Calculated properties

compound & case & theory & remark & C_Q(¹⁷O) [MHz] & EFG asymmetry parameter η \\
\hline
low-density amorphous structure of InGaZnO$_{4}$ at 5.53 grams per cubic centimetre & O atom (bonded to 1 In and 3 Zn; 3.17 Å from the defect) at an O vacancy holding one H (charge +1; as H on metal; the missing O was bonded to 1 Ga and 2 Zn; nearest metals Ga at 1.7 Å, Zn at 1.8 Å, Zn at 2.4 Å, Zn at 3.3 Å and Zn at 3.4 Å) & r²SCAN & such values missed their lab check; a learned potential made the glass & 2.96 & 0.80 \\